Computed values

DFT-r2SCAN predicts that Ti2MnPt in P4/mmm has an interband ε2 (0.5 eV) of 18, an interband ε2 (0.75 eV) of 15, an interband ε2 (1 eV) of 25, an interband ε2 (1.25 eV) of 27, an interband ε2 (1.5 eV) of 27 and an interband ε2 (2 eV) of 27.
DFT-r2SCAN predicts that Sc4Ni2RhZn in R-3m, no. 166 has an interband ε2 (0.5 eV) of 79, an interband ε2 (0.75 eV) of 38, an interband ε2 (1 eV) of 18, an interband ε2 (1.25 eV) of 11, an interband ε2 (1.5 eV) of 11 and an interband ε2 (2 eV) of 8.3.